Simulation summary

compound	case	functional	remark	result
a free-standing (001) film of 6 cation layers cut from polar orthorhombic (Pca21) Hf0.5Zr0.5O2	polar axis c, Hf and Zr in alternate planes, 1×2 cell, with 2 × (OH⁻ added on the positive face and H⁺ added on the negative face), doped with 2 Nd for Hf and 1 O vacancy per 53 Å² cell, dopants in the outermost cation layer at the polarization's negative face	one-shot HSE06 on r2SCAN+rVV10 orbitals and geometries	not checked against measurements; sensitive to the arrangement of H; the k-mesh can miss a band edge; 4f levels left out	IP of the P+ surface 7.44 eV; ionization energy of the negative polar surface 6.09 eV; electron affinity (EA) on the face with positive polarisation charge 2.27 eV; electron affinity (negative polarization face) 0.92 eV; computed band gap (counting any surface states) 5.2 eV
unsupported 6-cation-layer Hf0.5Zr0.5O2 (100) slab cleaved from the antipolar Pbca phase	indexed on a 10.0 × 5.2 × 5.1 Å cell, Hf and Zr in alternate planes, with 3 H2O taken up on each face per 27 Å² cell	HSE06 on r2SCAN+rVV10 geometries	this method missed its lab check; some molecules are loosely bound and turn easily; sensitive to the arrangement of H; the k-mesh can miss a band edge	ionization energy from the bulk VBM averaged over both surfaces 7.32 eV
a free-standing (001) film of 6 cation layers cut from monoclinic (P21/c) ZrO2	2×1 cell, bare, doped with 1 Ce for Zr per 54 Å² cell, dopants in the middle layers	one-shot HSE06 on r2SCAN+rVV10 orbitals and geometries	not checked against measurements; the k-mesh can miss a band edge	higher of the two faces' vacuum levels minus the valence band edge energy 8.90 eV; ionisation potential referenced to the lower of the two faces' vacuum levels 8.82 eV; χ (face with higher E_vac) 4.13 eV; electron affinity E_ea of the termination with the lower vacuum energy 4.05 eV; computed band gap (counting any surface states) 4.8 eV
freestanding (101)-oriented tetragonal Hf0.5Zr0.5O2 (P42/nmc) thin film with a thickness of 6 cation layers	indexed on a 3.6 × 3.6 × 5.2 Å cell, Hf and Zr in alternate planes, with 2 H2O taken up on each face, doped with 1 Ti for Hf per 45 Å² cell, dopants in the middle layers	r2SCAN+rVV10	not checked against measurements; the doped film is only metastable; sensitive to the arrangement of H; the k-mesh can miss a band edge	ionization energy of the face with the higher pre-doping vacuum level 6.89 eV; IP (face with the lower vacuum level prior to doping) 6.61 eV; electron affinity at the face with the higher vacuum level before doping 3.47 eV; electron affinity on the side that had the lower vacuum level in the undoped film 3.19 eV; computed band gap (counting any surface states) 3.4 eV
free-standing fluorite-type CeO2 (Fm-3m) nanosheet with (111) faces and 5 cation layers	with 3 × (O replaced by NH) on each face per 51 Å² cell	one-shot HSE06 on r2SCAN+rVV10 orbitals and geometries	not checked against measurements; sensitive to the arrangement of H; the k-mesh can miss a band edge	energy from the valence band maximum to the vacuum level (average of both surfaces) 5.63 eV
freestanding (101)-oriented tetragonal ZrO2 (P42/nmc) thin film with a thickness of 6 cation layers	indexed on a 3.6 × 3.6 × 5.2 Å cell, with 2 H2O taken up on each face, doped with 1 Sr for Zr and 1 O vacancy per 45 Å² cell, dopants in the outermost cation layer	r2SCAN+rVV10	not checked against measurements; sensitive to the arrangement of H; the k-mesh can miss a band edge	ionization energy of the surface near the dopants 5.75 eV; VBM depth below the far-side vacuum level 6.89 eV; dopant-side electron affinity 1.16 eV; electron affinity (EA) at the face farther from the dopants 2.30 eV; computed band gap (counting any surface states) 4.6 eV
unsupported (111) nanosheet comprising 6 cationic layers of m-Hf0.5Zr0.5O2 (P21/c)	Hf and Zr in alternate planes, bare, doped with 2 Y for Hf and 1 O vacancy per 49 Å² cell, dopants in the middle layers	one-shot HSE06 on r2SCAN+rVV10 orbitals and geometries	not checked against measurements; the k-mesh can miss a band edge	higher of the two faces' vacuum levels minus the valence band edge energy 7.87 eV; ionisation potential referenced to the lower of the two faces' vacuum levels 7.63 eV; χ (face with higher E_vac) 2.68 eV; electron affinity E_ea of the termination with the lower vacuum energy 2.44 eV; computed band gap (counting any surface states) 5.2 eV
unsupported (-111) nanosheet comprising 6 cationic layers of m-Hf0.5Zr0.5O2 (P21/c)	Hf and Zr in alternate planes, bare, doped with 2 In for Hf and 1 O vacancy per 44 Å² cell, dopants in the second cation layer	r2SCAN+rVV10	not checked against measurements; includes a move of the O vacancy to the surface; the k-mesh can miss a band edge	ionization energy of the surface near the dopants 6.07 eV; VBM depth below the far-side vacuum level 6.82 eV; dopant-side electron affinity 2.74 eV; electron affinity (EA) at the face farther from the dopants 3.50 eV; computed band gap (counting any surface states) 3.3 eV